{"formula": "PH3 on clean Si(100)-p(2×2) with buckled dimers", "case": "coverage 0.85 per nm², intact", "xc": "r²SCAN+rVV10", "shortest bond from adsorbate P to surface Si [Å]": 2.29, "largest change in P-H bond length on adsorption [Å]": -0.012}
{"formula": "tetragonal SrTiO3", "case": "vacant O site (Vac_{O}), charge +2, on the O site with 2 Ti at 1.96 Å and 4 Sr at 2.76 Å, atom: Ti with 5 O at 1.78 to 1.94 Å, 2.1 Å from the defect", "xc": "r²SCAN ΔSCF", "remark": "such values missed their lab check, which had only other elements", "core-level Ti 2p binding-energy shift (relative to the perfect crystal) [eV]": -0.24, "initial-state part of the Ti 2p shift (relative to the perfect crystal) [eV]": -0.37, "final-state (screening) part of the Ti 2p shift (relative to the perfect crystal) [eV]": 0.13}
{"formula": "pseudomorphic Ru on TiN(111) with a full monolayer of O on the next N sites", "xc": "r²SCAN+rVV10 in VASP", "remark": "this method missed its lab check on wetting; an idealized termination", "binding energy per atom of the first monolayer against free atoms (positive if bound) [eV]": 3.89}
{"formula": "4H-SiC", "sg": "P63mc", "case": "interstitial B (B_{i}), 4H polytype, charge +2, spin 1/2, about C3v symmetry, nucleus: C with 4 Si at 1.88 to 1.90 Å, 4.22 Å from the atom with the most spin, mean of 3 alike", "xc": "r²SCAN on HSE06 geometries", "net spin on the atom (in its Voronoi cell) [electrons]": 0.025}
{"formula": "gas-phase dissociative ionization e⁻ + Fe(dmbd) → Fe⁺ + dmbd + 2 e⁻", "case": "dmbd: 2,3-dimethylbutadiene", "xc": "r²SCAN-D4//ωB97X-D3(BJ)", "remark": "not checked against measurements; a ground state's spin is unsure", "thermochemical threshold energy at 0 K [eV]": 9.29}
{"formula": "gaseous Si3H8", "case": "10 Pa in 100 Pa of N2", "xc": "unimolecular rate theory on PBE0-D3(BJ)", "remark": "the same calculation in ωB97M-V missed its lab check on main-group rates", "log10 of an upper bound on the total one-step unimolecular decomposition rate in s⁻¹ (100 °C)": -15.9, "log10 of an upper bound on the total one-step unimolecular decomposition rate in s⁻¹ (200 °C)": -8.8, "log10 of an upper bound on the total one-step unimolecular decomposition rate in s⁻¹ (300 °C)": -4.2, "log10 of an upper bound on the total one-step unimolecular decomposition rate in s⁻¹ (400 °C)": -1.2, "temperature at which an upper bound on the total one-step unimolecular decomposition rate reaches 0.01 s⁻¹ [°C]": 370}
{"formula": "gas-phase silylation reaction RhCl(CO)2 + Si2H6 → Rh(SiH3)(CO)2 + SiH3Cl", "xc": "ωB97X-D3(BJ)", "reaction entropy at 298 K and 1 bar [J/(mol K)]": 0.6, "zero-point contribution to the reaction enthalpy [kJ/mol]": 1.7}
{"formula": "Os1 Si1", "sg": "Pm-3m", "case": "randomly distributed Os vacancies, 6.1 per 100 lattice sites, or 12% of the Os sites", "xc": "PBEsol", "density of states at the Fermi level [states/(eV atom)]": 0.23}
{"formula": "gas-phase reaction ReO2(OH)⁻ → ReO2⁻ + OH", "xc": "ωB97M-V//ωB97X-D3(BJ)", "remark": "not checked against measurements", "dissociation energy at 0 K [eV]": 4.52}
{"formula": "CH3CH(O)CH2NCH2 adsorbed on Ni-terminated δ-Ni2Si(100) (axes b < a < c)", "xc": "r²SCAN+rVV10//rev-vdW-DF2", "remark": "the same calculation in rev-vdW-DF2 missed its lab check", "formation energy (against CH4(g), NH3(g), H2O(g) and H2(g)) [eV]": 3.29}
{"formula": "displacement of 2 H2O from [Cu(H2O)6]²⁺(aq) by CHN4⁻(aq) to form [Cu(CHN4)(H2O)4]⁺(aq)", "case": "ligand, in any protonation state: tetrazolate", "xc": "ωB97M-V/SMD//B3LYP-D4 with no outer waters", "remark": "this method missed its lab check; the method's mean absolute error on like measurements is 8.1 log units", "log10 of the binding constant at 25 °C": 9.0, "standard Gibbs energy of reaction at 25 °C [kJ/mol]": -51.1}
{"formula": "As1 Ga1", "case": "interstitial B (B_{i})", "xc": "HSE06", "remark": "a lower state may be missing; a further charge may be stable; this method missed its lab check", "highest stable charge [e]": 1, "lowest stable charge [e]": -1}
{"formula": "clean (110) facet of W", "case": "Mo(CO)6 adsorbed on a full inhibitor layer of butanal (bound by butanal → C4H7O* + ½ H2; 4.0 per nm²), 1.48 nm² cell, gas at 10 Pa", "xc": "transition-state theory on rev-vdW-DF2//r²SCAN+rVV10", "remark": "not checked against measurements; with estimated vibrations", "log10 of the equilibrium fractional coverage by the intact molecule, ignoring reactions (250 °C)": -10.8}
{"formula": "Ca-doped polar orthorhombic Hf0.5Zr0.5O2 (Pca2₁) with Ca on 3.12% of cation sites and charge-compensating vacancies on 1.56% of O sites", "case": "(111) film at -3% biaxial strain, one quasi-random Zr16Hf15CaO63 cell, uniform polarization reversal with the polar and spacer layers swapping roles", "xc": "r²SCAN+rVV10", "mean travel of the anions relative to the cations [Å]": 0.536, "effective charge of an anion over its travel [e]": -1.98}
{"formula": "ZnTe", "sg": "F-43m", "case": "P on Te's site", "xc": "r²SCAN+rVV10 with HSE06 band edges", "remark": "this method missed its lab check", "highest stable charge [e]": 0.00, "lowest stable charge [e]": -1}
{"formula": "AlCl2* → AlCl* + Cl* on Rh(211)", "xc": "r²SCAN+rVV10//rev-vdW-DF2", "remark": "the same calculation in rev-vdW-DF2 missed its lab check; the slab's lower magnetic state isn't used", "activation barrier from the adsorbed reactant [eV]": 0.07}
{"formula": "diamond-cubic Ge", "sg": "Fd-3m", "case": "interstitial Au", "xc": "HSE06", "remark": "a lower state may be missing; this method missed its lab check", "highest stable charge [e]": 1}
{"formula": "β-Si3N4", "case": "As-for-N substitution (As_{N}), on the N site with 3 Si neighbours at a mean 1.74 Å, net spin 1 μB at charge -1 and 0 μB at charge -2, in a metastable form at charge -2", "xc": "r2SCAN", "remark": "one charge is never the lowest (negative U)", "mass-weighted displacement ΔQ between the charge states (-1/-2) [amu^½ Å]": 2.71, "largest displacement of an atom between the charge states (-1/-2) [Å]": 0.27}
{"formula": "gaseous Zr(iPr)(OMe)3⁺", "case": "doublet, cation of: isopropyltrimethoxozirconium", "xc": "ωB97X-D3(BJ)", "zero-point energy [eV]": 5.893}
{"formula": "amorphous 3:1:1 indium-gallium-zinc oxide", "case": "O atom (bonded to 2 In and 1 Ga; 3.68 Å from the defect) at interstitial H (charge +1; as a hydroxyl; nearest metals In at 2.5 Å, Ga at 2.6 Å, In at 2.7 Å, In at 2.7 Å and In at 2.8 Å)", "xc": "r2SCAN", "remark": "such values missed their lab check; a learned potential made the glass", "quadrupole coupling C_Q of ¹⁷O [MHz]": 4.33, "field-gradient asymmetry η": 0.63}
{"formula": "amorphous 1:3:2 indium-gallium-zinc oxide", "case": "Ga atom (bonded to 4 O at 1.82 to 1.86 Å), defect-free, quenched sample 1", "xc": "LAK on r²SCAN geometries", "remark": "such values missed their lab check; a learned potential made the glass", "quadrupole coupling C_Q of ⁷¹Ga [MHz]": 11.2}
{"formula": "zinc-blende CdS", "sg": "F-43m", "case": "As on S's site", "xc": "DD-RSH-CAM", "remark": "this method missed its lab check", "transition level above valence band (+3/+1) [eV]": 0.77, "transition level below conduction band (+3/+1) [eV]": 1.91, "transition level above valence band (+1/0) [eV]": 0.96, "transition level below conduction band (+1/0) [eV]": 1.72, "transition level above valence band (0/-1) [eV]": 1.38, "transition level below conduction band (0/-1) [eV]": 1.30, "measured": "CdS (P63mc): defect level above the valence band = 750 meV (for As, acceptor)"}
{"formula": "the gas-phase ligand exchange MoF6 + AlI3 → MoF5I + AlFI2", "xc": "ωB97X-D3(BJ)", "Mo-F distance (reacting bond in the first reactant) [Å]": 1.82, "Mo-F Mayer bond order (reacting bond in the first reactant)": 0.97, "Hirshfeld charge on the Mo in the first reactant [e]": 1.15, "Al-I distance (reacting bond in the second reactant) [Å]": 2.43, "Al-I Mayer bond order (reacting bond in the second reactant)": 1.29, "Hirshfeld charge on the Al in the second reactant [e]": 0.35}
{"formula": "free-standing GaS monolayer with Al at the Ga site", "xc": "rev-vdW-DF2", "remark": "a lower bound, as the guest's own compounds aren't counted; not checked against measurements", "formation energy when neutral (Ga-rich, with Al from fcc Al) [eV]": -0.64, "formation energy when neutral (S-rich, with Al from fcc Al) [eV]": -1.92}